Simulation summary

* CCC* dissociation to C2* + C* over the Si-terminated C54-TiSi2(111) slab: harmonic transition-state theory on RPBE//rev-vdW-DF2 (remark: the surface itself rearranges) log10(kf/s⁻¹) at 200 °C 0.2, log10(kf/s⁻¹) at 300 °C 2.5, log10(kf/s⁻¹) at 400 °C 4.1, log10(k_rev/s⁻¹) at 300 °C, per site at unit coverages 2.7